| compound | space group | theory | result |
|---|---|---|---|
| AlLiMg2N4Sr2(100) | P2_1/m | DFT-r2SCAN | surface energy 1.2 J/m2 |
| Be2C3Si2 | P-4m2 | DFT-HSE06 | calculated least direct gap 1.10 eV |